DFT results

Compound  Symmetry  System  Theory  Electron effective mass [electron masses]
ThSe<sub>2</sub>Cl<sub>2</sub>  C2/m, No. 12  2D sheet, 2-layer-thick film  rVV10  1.37
Lu<sub>3</sub>TeSe<sub>2</sub>H<sub>3</sub>  R32, No. 155  -  PBEsol  0.23
Zn<sub>2</sub>SnSeS<sub>3</sub>  Cm, No. 8  -  PBEsol  0.17
CdAlSbS  R3m, No. 160  -  HSE06  0.17